Calculations on a free-standing (001) film of 6 cation layers cut from polar orthorhombic (Pca21) HfO2 (polar axis c, with 1 H2O taken up on each face per 26 Å² cell, faces named by its polarization as cut) with one-shot HSE06 on r²SCAN+rVV10 orbitals and geometries (remark: not checked against measurements; the film left that phase as it relaxed, and what it became depends on the search; sensitive to the arrangement of H; the k-mesh can miss a band edge) yield an ionization energy at the positive polar face of 7.57 eV, an ionisation energy I of the surface with negative bound charge of 7.57 eV, a P+ surface electron affinity of 1.76 eV, an EA of the negatively polarized surface of 1.76 eV and a theoretical band gap (counting any surface states) of 5.8 eV.

Calculations on a freestanding (001)-oriented tetragonal ZrO2 (P42/nmc) thin film with a thickness of 4 cation layers (indexed with a = 3.6 Å, b = 3.6 Å, c = 5.2 Å, 2 × (O → 2 F) per 26 Å² surface cell on each side) with r²SCAN+rVV10 (remark: not checked against measurements; the film left that phase as it relaxed, and what it became depends on the search; the k-mesh can miss a band edge) yield an average ionization potential of the two surfaces of 8.03 eV, an EA (average of both surfaces) of 3.65 eV and a theoretical band gap (counting any surface states) of 4.4 eV.

Calculations on a slab model of the orthorhombic Pca21 Hf0.5Zr0.5O2 (001) surface (free-standing, 6 cation layers) (polar axis along c, alternating Hf/Zr layers, substitution of 2 F for one O, 1 per face per 26 Å² cell, face polarity labels taken from the as-cut slab) with one-shot HSE06 on r²SCAN+rVV10 orbitals and geometries (remark: not checked against measurements; the film left that phase as it relaxed, and what it became depends on the search; the k-mesh can miss a band edge) yield an ionization energy at the positive polar face of 8.51 eV, an ionisation energy I of the surface with negative bound charge of 8.67 eV, a P+ surface electron affinity of 3.11 eV, an EA of the negatively polarized surface of 3.27 eV and a theoretical band gap (counting any surface states) of 5.4 eV.